Calculated properties

compound & case & theory & remark & minimum segregation energy over all sites, relative to a substitutional site in bulk RhAl (negative if bound) [eV] \\
\hline
Mg→Rh substitution (Mg in place of Rh) at the Σ3 (111)[1-10] symmetric tilt GB in CsCl-structure RhAl & Γ = 1/0.61 atoms/nm² & RPBE & not checked against measurements; the solute relaxes over 1 Å off that site & -1.33 \\